Task: estimate the RPBE ΔSCF on r2SCAN+rVV10 geometries result for an O atom (in CH3O; bonded to C, and to 3 Mo of the surface) of reacted Si(nPr)(OMe)3 (split into C5H13O2Si (on Mo) and CH3O (on Mo)) on pristine Mo(110) (areal coverage of 0.65 per square nanometer) (remark: its lab check passed, but had no case like this; other products may be lower).
Answer: O 1s XPS peak position on a Fermi-referenced binding-energy scale calibrated with one measured line 532.10 eV

Task: estimate the HSE06 ΔSCF result for the mean line of the regular O atoms inside the amorphous HfO2 in a stack of HfO2 on Si(001) with an interfacial SiO2 layer (remark: one small model of the interface; includes this model's interface dipole).
Answer: E_VBM(Si) − ECL(O 1s), calibrated to one experimental line 530.63 eV

Q: What does RPBE ΔSCF on r2SCAN+rVV10 geometries give for an O atom (bonded to S, and to Si of the surface) of intact adsorbed SOCl2 on pristine (010) facet of Pnma NiSi (smallest lattice constant b) (areal coverage of 0.89 per square nanometer) (remark: its lab check passed, but had no case like this; the thin slab distorts; the surface is metastable, as it has a lower form; at best metastable, as a reacted form is lower)?
A: The O 1s XPS peak position on a Fermi-referenced binding-energy scale calibrated with one measured line is 532.08 eV.

Q: What does HSE06 ΔSCF on r2SCAN+rVV10 geometries give for a surface O atom (bonded to Si, and to Hf of the adsorbate; 0.4 Å below the adsorbate-free surface's top heavy atom) beside the adsorbed product of the step O-Hf(NEt2)3* + H → O-Hf(NEt2)2(NEtCHMe)* + H2 (earlier: Hf(NEt2)4 binds at O-H and loses NEt2 as HNEt2) on α-cristobalite SiO2(101) surface with 4.9 single silanol groups per nm² (areal coverage of 0.61 per square nanometer) (remark: its lab check passed, but had no case like this; the product may have lower forms)?
A: The O 1s core ionization energy (relative to the vacuum level of the surface with no adsorbate, calibrated using one experimental peak) is 536.30 eV and the XPS chemical shift of O 1s from the substrate component is -1.65 eV.

Task: estimate the HSE06 ΔSCF on r2SCAN+rVV10 geometries result for a surface O atom (bonded to 2 H and Zn; donating 2 H bonds to O; 0.6 Å above the adsorbate-free surface's top heavy atom) beside intact adsorbed MoO2Cl2 on hydroxyl-terminated wurtzite ZnO(0001) with bridging OH at a surface density of 5.6 nm⁻² (areal coverage of 0.92 per square nanometer) (remark: its lab check passed, but had no case like this; the slab has an unscreened polarization field; partly dissociated, with a bond stretched by over 18%; the slab's own field lowers the top's lines by roughly 0.2 eV against the substrate's; a bond of the surface opens).
Answer: O 1s core ionization energy (relative to the vacuum level of the surface with no adsorbate, calibrated using one experimental peak) 536.06 eV and XPS chemical shift of O 1s from the substrate component 2.94 eV

Task: estimate the r2SCAN ΔSCF result for an O atom (bonded to 1 Ti at 1.79 Å and 2 Al at 1.93 to 1.97 Å; 3.0 Å from the defect's centre; 1.9 Å into the amorphous Al2O3 from the electrode's outer plane) at O on N's site (in the electrode's outer plane) in a stack of amorphous Al2O3 sandwiched between TiN(001) electrodes with 5.2 additional O atoms/nm² (remark: atoms' shifts narrowly missed their lab check; one small model of the interface; the stack has a lower, rebuilt form; the oxide's binding energies are probably too high).
Answer: Fermi-level-referenced O 1s binding energy (calibrated with one measured line) 530.07 eV

Q: What does HSE06 ΔSCF on r2SCAN+rVV10 geometries give for a surface O atom (bonded to 2 H and Hf; donating 2 H bonds to O; 0.1 Å above the adsorbate-free surface's top heavy atom) beside reacted acetylacetone (enol) (split into C5H7O2 (on Hf) and H (on O)) on HfO2(-111) (monoclinic, hydroxylated, 2.3 terminal OH nm⁻² + 2.3 bridging OH nm⁻²) (areal coverage of 0.76 per square nanometer) (remark: its lab check passed, but had no case like this; other products may be lower)?
A: The O 1s core ionization energy (relative to the vacuum level of the surface with no adsorbate, calibrated using one experimental peak) is 538.28 eV and the XPS chemical shift of O 1s from the substrate component is 3.09 eV.

Q: What does r2SCAN ΔSCF on r2SCAN+rVV10 geometries give for a surface O atom (bonded to 2 Zr, and to Si of the adsorbate; 0.1 Å above the adsorbate-free surface's top heavy atom) beside reacted SiHMe3 (split into C3H9Si (on O) and H (on Zr)) on bare monoclinic ZrO2(-111) (coverage 0.75 per nm²) (remark: its lab check passed, but had no case like this; other products may be lower)?
A: The O 1s core ionization energy (relative to the vacuum level of the surface with no adsorbate, calibrated using one experimental peak) is 536.06 eV, the XPS chemical shift of O 1s from the substrate component is 0.91 eV, the initial-state contribution to the O 1s core-level shift relative to the substrate peak is 0.21 eV and the final-state (screening) contribution to the O 1s binding energy shift from the substrate line is 0.70 eV.

Task: estimate the HSE06 ΔSCF on r2SCAN+rVV10 geometries result for a surface O atom (bonded to H and 2 Al; donating an H bond to O; 2.5 Å below the adsorbate-free surface's top heavy atom) beside reacted AlMe3 (split into C2H6Al (on O) and CH3 (on Al)) on amorphous Al2O3 with 7.2 OH per nm² (coverage 0.90 per nm²) (remark: its lab check passed, but had no case like this; one small patch, and a learned potential made the glass; the surface is metastable, as it has a lower form; other products may be lower).
Answer: O 1s core ionization energy (relative to the vacuum level of the surface with no adsorbate, calibrated using one experimental peak) 538.19 eV and XPS chemical shift of O 1s from the substrate component 2.20 eV

Task: estimate the PBEsol ΔSCF on r2SCAN+rVV10 geometries result for a surface O atom (bonded to H and Zn, and to Si of the adsorbate; donating an H bond to O; 0.1 Å above the adsorbate-free surface's top heavy atom) beside reacted SiH2I2 (split into SiH2 (on O), I (on Zn) and I (on In)) on amorphous InGaZnO4 with 6.9 OH per nm² (coverage 0.86 per nm²) (remark: its lab check passed, but had no case like this; one small patch, and a learned potential made the glass; the surface is metastable, as it has a lower form; other products may be lower).
Answer: O 1s core ionization energy (relative to the vacuum level of the surface with no adsorbate, calibrated using one experimental peak) 536.76 eV and XPS chemical shift of O 1s from the substrate component 2.11 eV

Task: estimate the PBEsol ΔSCF on r2SCAN+rVV10 geometries result for an O atom (bonded to H and C, and to Cu of the surface) of intact adsorbed ethylene glycol on bare Cu(111) (coverage 1.14 per nm²).
Answer: O 1s XPS peak position on a Fermi-referenced binding-energy scale calibrated with one measured line 532.82 eV

Q: What does HSE06 ΔSCF on r2SCAN+rVV10 geometries give for an O atom (in GaHO; bonded to H and Ga) of the adsorbed product of the step (O)2GaEt* + H2O → (O)2Ga(OH)* + C2H6 (earlier: GaEt3 binds at O-H and loses Et as C2H6, then the grafted group loses Et as C2H6 to another O-H) on hydroxylated β-Ga2O3(010) surface with 5.8 terminal and 5.8 bridging OH groups per nm² (areal coverage of 0.73 per square nanometer) (remark: its lab check passed, but had no case like this; the product may have lower forms)?
A: The O 1s core ionization energy (relative to the vacuum level of the surface with no adsorbate, calibrated using one experimental peak) is 536.14 eV and the XPS chemical shift of O 1s from the substrate component is 0.38 eV.

Q: What does PBEsol ΔSCF on r2SCAN+rVV10 geometries give for a surface O atom (bonded to 2 Ti; 0.9 Å below the surface's top heavy atom; one of 6 alike) of fluorinated anatase TiO2(001), with 4.7 terminal F per nm² (remark: its lab check passed, but had no case like this; the real surface's full reconstruction is left out)?
A: The O 1s XPS binding energy on the vacuum scale with single-line experimental calibration is 536.76 eV and the XPS chemical shift of O 1s from the substrate component is 0.16 eV.

Task: estimate the r2SCAN ΔSCF on HSE06 geometries result for the mean line of the regular O atoms inside the amorphous SiO2 in a stack of 4H-SiC with SiO2 films on its polar faces (model 2) (remark: one small model of the interface).
Answer: O 1s binding energy relative to the 4H-SiC valence band maximum, calibrated to one measured line 531.47 eV

Task: estimate the r2SCAN ΔSCF on r2SCAN+rVV10 geometries result for a surface O atom (bonded to 3 Ru, and to Al of the adsorbate; 0.1 Å above the adsorbate-free surface's top heavy atom) beside intact adsorbed AlMe3 on Ru(0001) surface with a 1/4 ML p(2×2) oxygen adlayer in hcp hollow sites (areal coverage of 0.99 per square nanometer) (remark: its lab check passed, but had no case like this; partly dissociated, with a bond stretched by over 18%; at best metastable, as a reacted form is lower).
Answer: O 1s XPS peak position on a Fermi-referenced binding-energy scale calibrated with one measured line 530.66 eV

Task: estimate the RPBE ΔSCF on r2SCAN+rVV10 geometries result for an O atom (bonded to N) of intact adsorbed NO on Ir(111), with a quarter layer of O in fcc hollows (2×2) (coverage 0.98 per nm²).
Answer: O 1s XPS peak position on a Fermi-referenced binding-energy scale calibrated with one measured line 532.74 eV

Q: What does PBEsol ΔSCF on r2SCAN+rVV10 geometries give for an O atom (in Cl2MoO; bonded to Mo, and to 2 Co of the surface) of reacted MoOCl4 (split into Cl2MoO (on Co) and 2 × Cl (on Co)) on bare Co(0001) (coverage 1.19 per nm²) (remark: its lab check passed, but had no case like this; other products may be lower)?
A: The O 1s XPS peak position on a Fermi-referenced binding-energy scale calibrated with one measured line is 530.91 eV.

Q: What does PBEsol ΔSCF on r2SCAN+rVV10 geometries give for a surface O atom (bonded to 6 La; 1.9 Å below the adsorbate-free surface's top heavy atom) beside the adsorbed product of the step Hf(NMe2)4 → Hf(NMe2)3* + NMe2* on clean (0001) surface of hexagonal La2O3 (areal coverage of 0.83 per square nanometer) (remark: its lab check passed, but had no case like this; the product may have lower forms; a little less sure, as it converged slowly)?
A: The O 1s core ionization energy (relative to the vacuum level of the surface with no adsorbate, calibrated using one experimental peak) is 533.17 eV.

Task: estimate the r2SCAN ΔSCF on r2SCAN+rVV10 geometries result for an O atom (in C5CrO5; bonded to C; one of 4 alike) of reacted Cr(CO)6 (split into C5CrO5 (on Al and Ni) and CO (on Ni)) on pristine NiAl(110) (areal coverage of 1.08 per square nanometer) (remark: its lab check passed, but had no case like this; other products may be lower).
Answer: O 1s XPS peak position on a Fermi-referenced binding-energy scale calibrated with one measured line 531.93 eV

Q: What does PBEsol ΔSCF on r2SCAN+rVV10 geometries give for an O atom (in C4H8O; bonded to C, and to Si of the surface) of reacted butanal (inserted into a surface Si-Si bond) on (2×1)-reconstructed Si(100) surface with one Si–OH and one Si–H per dimer, all Si–OH on the same side of the row (areal coverage of 0.85 per square nanometer) (remark: other products may be lower)?
A: The O 1s core ionization energy (relative to the vacuum level of the surface with no adsorbate, calibrated using one experimental peak) is 536.14 eV.

Task: estimate the r2SCAN ΔSCF on r2SCAN+rVV10 geometries result for a surface O atom (bonded to 5 Mg, and to O of the adsorbate; 0.1 Å below the adsorbate-free surface's top heavy atom) beside adsorbed atomic O on bare MgO(100) (coverage 0.71 per nm²) (remark: less sure, as electrons probably drifted into a level that the hole pulls down).
Answer: O 1s core ionization energy (relative to the vacuum level of the surface with no adsorbate, calibrated using one experimental peak) 536.24 eV, XPS chemical shift of O 1s from the substrate component 2.37 eV and final-state (screening) contribution to the O 1s binding energy shift from the substrate line 0.17 eV

Q: What does PBEsol ΔSCF on r2SCAN+rVV10 geometries give for an O atom (bonded to C and Si, and to Ti of the surface) of intact adsorbed SiMe3(OEt) on bare TiN(100) (coverage 0.86 per nm²) (remark: its lab check passed, but had no case like this; the hole is probably overscreened in this small cell)?
A: The O 1s XPS peak position on a Fermi-referenced binding-energy scale calibrated with one measured line is 533.91 eV.

Q: What does r2SCAN ΔSCF on r2SCAN+rVV10 geometries give for an O atom (in C5MoO5; bonded to C; 5.4 Å above the adsorbate-free surface's top heavy atom) of the adsorbed product of the step Mo(CO)6 → Mo(CO)5* + CO on β-Si3N4(0001) (6.0 NH2/nm², 6.0 NH/nm²) (areal coverage of 0.67 per square nanometer) (remark: its lab check passed, but had no case like this; the product may have lower forms)?
A: The O 1s core ionization energy (relative to the vacuum level of the surface with no adsorbate, calibrated using one experimental peak) is 536.64 eV.

Task: estimate the RPBE ΔSCF on r2SCAN+rVV10 geometries result for an O atom (bonded to C; one of 2 alike) of intact adsorbed W(CO)6 on pristine RuAl(110) (areal coverage of 1.00 per square nanometer) (remark: its lab check passed, but had no case like this; at best metastable, as a reacted form is lower; a charge-transfer final state, so the main line may lie higher).
Answer: O 1s XPS peak position on a Fermi-referenced binding-energy scale calibrated with one measured line 532.36 eV

Task: estimate the HSE06 ΔSCF on r2SCAN+rVV10 geometries result for a surface O atom (bonded to 2 H; accepting an H bond from O, donating an H bond to O; 0.4 Å above the adsorbate-free surface's top heavy atom) beside reacted H2O2 (split into O (on Si), OH (on Si) and H2O (with OH from the slab, with no bond to the surface)) on Si0.5Ge0.5(100) with Si–OH and Ge–H on every dimer, alternating sides along the dimer row (areal coverage of 0.82 per square nanometer) (remark: one random arrangement of the alloy; other products may be lower).
Answer: O 1s core ionization energy (relative to the vacuum level of the surface with no adsorbate, calibrated using one experimental peak) 537.58 eV

Q: What does PBEsol ΔSCF on r2SCAN geometries give for an O atom (bonded to 2 Hf at 2.02 to 2.05 Å and 1 W at 2.05 Å; 1.9 Å into the monoclinic HfO2(010) from the electrode's outer plane) in a stack of monoclinic HfO2(010) sandwiched between W(110) electrodes with 5.6 additional O atoms/nm² (remark: atoms' shifts narrowly missed their lab check; one small model of the interface; the oxide's binding energies are probably too high)?
A: The Fermi-level-referenced O 1s binding energy (calibrated with one measured line) is 530.98 eV.

Task: estimate the PBEsol ΔSCF on r2SCAN geometries result for an O atom (bonded to 2 Hf at 2.10 to 2.20 Å and 2 Ti at 2.23 to 2.41 Å; 2.3 Å from the defect's centre; 1.5 Å into the orthorhombic Hf0.5Zr0.5O2 from the electrode's outer plane that the polarization points towards) at a Ti vacancy (in the electrode's outer plane that the polarization points towards) in a stack of orthorhombic Hf0.5Zr0.5O2 slab between the (111) surfaces of two TiN electrodes, with a further 5.6 O atoms per square nanometre (remark: atoms' shifts narrowly missed their lab check; one small model of the interface; the oxide has a head-to-head domain wall; the oxide's binding energies are probably too high).
Answer: Fermi-level-referenced O 1s binding energy (calibrated with one measured line) 531.31 eV